First-principles data

* O vacancy decorated with 2 H atoms near the amorphous HfO2/amorphous InGaZn4O7 interface, 1.0 Å from interface 1 on the amorphous HfO2 side: hybrid DFT (HSE06) (remark: one site in one model; one charge is only metastable; a nearby site is lower; a lower state of another sort isn't counted; this method missed its lab check) trap energy E_T − E_V for the +2/+1 transition, with respect to the a-InGaZn4O7 valence band 4.74 eV
* O vacancy in the vicinity of the a-InGaZn4O7/a-Al2O3 interface, 0.2 Å from interface 2 on the amorphous InGaZn4O7 side: TASK (remark: one site in one model; the glass itself may hold the carrier; a lower structure may be missing; the same calculation in HSE06 missed its lab check) trap energy E_T − E_V for the +2/0 transition, with respect to the a-InGaZn4O7 valence band 1.84 eV